Computed values

formula & symmetry & system & theory & remark & result \\
\hline
Zr3As2 & Pnma & r2SCAN structure, axes b < c < a & LAK & - & G/A (ballistic) across (001) 0.256 ×10¹⁵ S/m²; G/A (ballistic) across (100) 0.230 ×10¹⁵ S/m²; G/A (ballistic) across (010) 0.205 ×10¹⁵ S/m²; G/A (ballistic) across (110) 0.209 ×10¹⁵ S/m²; G/A (ballistic) across (101) 0.255 ×10¹⁵ S/m²; G/A (ballistic) across (011) 0.216 ×10¹⁵ S/m² \\
B27-TiB & - & - & RPBE & not checked against measurements & G/A (ballistic) across (111) 0.839 ×10¹⁵ S/m²; orientation-averaged ballistic conductance per unit area 0.705 ×10¹⁵ S/m² \\
YCoAl2 & Cmcm & r2SCAN structure, axes a < c < b & DFT-HSE06 & - & G/A (ballistic) across (001) 0.554 ×10¹⁵ S/m²; G/A (ballistic) across (100) 0.622 ×10¹⁵ S/m²; G/A (ballistic) across (010) 0.420 ×10¹⁵ S/m²; G/A (ballistic) across (110) 0.612 ×10¹⁵ S/m²; G/A (ballistic) across (101) 0.614 ×10¹⁵ S/m²; G/A (ballistic) across (011) 0.544 ×10¹⁵ S/m² \\
BaAl2Si2 & No. 63 & relaxed using the r2SCAN functional, a the shortest axis and b the longest & DFT-HSE06 & - & G/A (ballistic) across (111) 0.134 ×10¹⁵ S/m² \\